First-principles data

Q: What does r²SCAN give for Al3Co2La3 [No. 63]?
A: The volume is 22.0 Å³/atom.

Task: estimate the r²SCAN result for the (2 1 1) face of Heusler AlNi2V (non-spin-polarized).
Answer: surface formation energy 2.38 J/m2